| formula | space group | system | theory | remark | result |
|---|---|---|---|---|---|
| rhombohedral SrTiF6 | #166 | (11-20)-oriented surface, 14.3 Å film | PET-MAD-S 1.6+D3(BJ) (machine-learned potential) | - | surface energy per unit area 0.31 J/m^2 |
| BaSrScBiO6 | R3 | - | DFT (PBEsol) | - | highest zone-center phonon frequency of the computed cell 691.2 cm-1 |
| orthorhombic Co3PdNi | #63 | (001)-oriented surface, 6.0 Å film | DFT (PBEsol) | - | E_vac − EF 5.10 eV |
| trigonal Hf3TaS7Se | #156 | chlorine substitutional on sulfur (site 4 of 7), 1 in 28 | DFT (LDA) | doubtful: it includes the strain energy of another functional's geometry | ΔE_sub -0.62 eV |
| monoclinic Ti2Pt3Zn | #12 | (100)-oriented surface, 12.3 Å film | hybrid DFT (HSE06) | doubtful: it includes the strain energy of another functional's geometry | surface energy per unit area 1.94 J/m^2 |
| orthorhombic NaCN | #62 | - | DFT (r2SCAN) | - | computed Eg 6.32 eV |
| WMo4S4Se6 | - | tellurium substitutional on selenium (site 1 of 6) in a sheet, 1 in 12 | hybrid DFT (HSE06) | doubtful | electron affinity χ 4.00 eV |
| tetragonal Sr3Mg2 | #127 | - | DFT (r2SCAN) | - | cell parameter a 9.334 angstrom; unit-cell parameter c 4.900 angstrom |
| tetragonal AgCu5 | #123 | (110)-oriented surface, 7.5 Å film | BEEF-vdW | - | computed Eg 0.00 eV |
| tetragonal ScCu6Si2 | #123 | neutral silicon-on-copper antisite defect (12-fold site), 36-atom cell | DFT (r2SCAN) | - | mean outward NN displacement Δr around the defect -0.015 angstrom; maximum host-atom displacement Δr_max 0.035 angstrom |
| triclinic NaNiAsO4 | #2 | neutral oxygen interstitial, 42-atom cell | r2SCAN+rVV10 | - | total spin moment per cell 12 μB; highest spin moment of any atom 1.690 μB |
| hexagonal ScVB4 | #191 | (11-20)-oriented surface, 4.5 Å film | DFT (r2SCAN) | - | average nearest-neighbor distance 1.942 angstrom; distance between the top and bottom atomic planes of the slab 3.406 angstrom; shortest nearest-neighbor distance 1.696 angstrom |
| Co3PtNi2 | - | (100) slab, about 11 Å thick (on the ordered crystal's own axes), with Fe for the outermost Ni | hybrid DFT (HSE06) | - | computed Eg 0.00 eV |
| rhombohedral Na2CdSnBr6 | #146 | neutral bromine interstitial, 30-atom cell, from the pure elements | DFT (r2SCAN) | - | energy of formation 0.44 eV |
| Ta2W | - | (110) slab, about 9 Å thick ({611} on the underlying cubic axes), with Mo for the outermost W | hybrid DFT (HSE06) | - | D(E) averaged from about 0.2 eV below to about 0.2 eV above EF 0.704 states/eV per atom |
| rhombohedral RbBrF6 | #166 | (11-20)-oriented surface, 7.8 Å film | DFT (r2SCAN) | - | electron affinity χ 4.45 eV |
| hexagonal V4AuC2S | #187 | (11-20)-oriented surface, 7.5 Å film | r2SCAN+D3(BJ)-ATM | - | surface energy per unit area 2.52 J/m^2 |
| monoclinic Li2TlAlSe4 | #5 | - | SevenNet-0 (machine-learned potential) | - | mean atomic volume 25.9 Å³ per atom |
| tetragonal GeSiO4 | #113 | neutral vacant silicon site, 24-atom cell, from the pure elements | MACE-MPA-0 (machine-learned potential) | - | energy of formation 13.56 eV |
| CdZn2Te3 | Cmc21 | - | bond-order (force field) | - | mean atomic volume 29.4 Å³ per atom |
| GeSbTe3 | R3m | - | DFT (r2SCAN) | doubtful: it includes the strain energy of another functional's geometry | formation enthalpy -0.05 eV per atom |
| cubic IrNiSi | #216 | (110)-oriented surface, 7.7 Å film | DFT (r2SCAN) | - | average nearest-neighbor distance 2.330 angstrom; distance between the top and bottom atomic planes of the slab 5.775 angstrom; shortest nearest-neighbor distance 2.312 angstrom |
| monoclinic Na5HClF3 | #8 | - | hybrid DFT (HSE06) | - | computed Eg 5.31 eV |
| Ga2SeS | P2/m | - | r2SCAN+D3(BJ) | - | mean atomic volume 23.1 Å³ per atom |